DFT results

monoclinic YCuW2O8 [P2/c], Pb substituting for Cu, sublattice concentration 1/4 / r2SCAN / total magnetic moment per cell: 1 Bohr magnetons / highest spin moment of any atom: 0.152 Bohr magnetons
ZnSnO$_{3}$ [R32], neutral fluorine at an interstitial site, simulation box of 40 atoms / PBEsol / total magnetic moment per cell: 1 Bohr magnetons / highest spin moment of any atom: 0.088 Bohr magnetons
kesterite-type Cu$_{2}$ZnGeTe$_{4}$, tantalum replacing copper (site 2 of 2), 1 of 8 replaced / r2SCAN+D3(BJ) (remark: doubtful: the cell isn't fully relaxed) / total magnetic moment per cell: 0.731 Bohr magnetons / highest spin moment of any atom: 0.583 Bohr magnetons
LN-type ZnTiO$_{3}$, magnesium replacing titanium, 12.5% Mg-doped / vdW-DF-C09 (remark: doubtful: the moment doesn't fit the electron count, so bands are partly filled on this k-mesh) / total magnetic moment per cell: 1.89 Bohr magnetons / highest spin moment of any atom: 0.151 Bohr magnetons
Ba2BiTaO6 [R-3], Te substituting for Bi, 1 in 4 / PBEsol / total magnetic moment per cell: 1 Bohr magnetons / highest spin moment of any atom: 0.137 Bohr magnetons
InGa$_{5}$P$_{6}$ [Pmm2], neutral phosphorus antisite on the gallium site (site 3 of 3), simulation box of 24 atoms / LDA / total magnetic moment per cell: 0.000 Bohr magnetons / highest spin moment of any atom: 0.000 Bohr magnetons
Pb2Ti3O8 [P-1], Sb substituting for Pb, 1 in 4 / TASK / total magnetic moment per cell: 1 Bohr magnetons / highest spin moment of any atom: 0.719 Bohr magnetons
Ba$_{3}$Y$_{4}$O$_{9}$ [R3], lanthanum replacing barium (site 3 of 3), 16.7% La-doped / r2SCAN+D3(BJ) / total magnetic moment per cell: 1 Bohr magnetons / highest spin moment of any atom: 0.085 Bohr magnetons
Ga$_{2}$S$_{3}$ [I4$_{1}$md], cobalt replacing gallium, 1 of 16 replaced / r2SCAN / total magnetic moment per cell: 2 Bohr magnetons / highest spin moment of any atom: 1.849 Bohr magnetons
CdI$_{3}$ [C2], neutral iodine-site vacancy (site 1 of 4), simulation box of 32 atoms / r2SCAN / total magnetic moment per cell: 1 Bohr magnetons / highest spin moment of any atom: 0.207 Bohr magnetons
TiSn$_{2}$S$_{2}$Se$_{4}$ [P-3m1], iodine replacing selenium (next to 3 Ti), 1 of 16 replaced / B3LYP (remark: doubtful) / total magnetic moment per cell: 0.500 Bohr magnetons / highest spin moment of any atom: 0.161 Bohr magnetons
CsScS$_{2}$ [R-3m], lead replacing scandium, 1 of 7 replaced / r2SCAN+rVV10 / total magnetic moment per cell: 0.997 Bohr magnetons / highest spin moment of any atom: 0.155 Bohr magnetons